{"formula": "PtGeSe", "sg": "Pca2₁", "case": "element: Ge", "xc": "PBEsol, harmonic", "single-axis r.m.s. vibration amplitude of germanium at 298 K calculated with the PBEsol functional [Å]": 0.067}
{"formula": "AlLaGe", "sg": "I4₁md", "case": "element: Ge", "xc": "PBEsol, harmonic", "single-axis r.m.s. vibration amplitude of germanium at 298 K calculated with the PBEsol functional [Å]": 0.088}
{"formula": "RhNbGe", "sg": "Pnma", "case": "element: Ge", "xc": "PBEsol, harmonic", "single-axis r.m.s. vibration amplitude of germanium at 298 K calculated with the PBEsol functional [Å]": 0.064}
{"formula": "CaPd2Ge2", "sg": "I4/mmm", "case": "element: Ge", "xc": "PBEsol, harmonic", "single-axis r.m.s. vibration amplitude of germanium at 298 K calculated with the PBEsol functional [Å]": 0.101}
{"formula": "Al₂CaGe₂", "sg": "P-3m1", "case": "element: Ge", "xc": "PBEsol, harmonic", "single-axis r.m.s. vibration amplitude of germanium at 298 K calculated with the PBEsol functional [Å]": 0.089}
{"formula": "IrLaGe₂", "sg": "Cmcm", "case": "element: Ge", "xc": "PBEsol, harmonic", "single-axis r.m.s. vibration amplitude of germanium at 298 K calculated with the PBEsol functional [Å]": 0.091}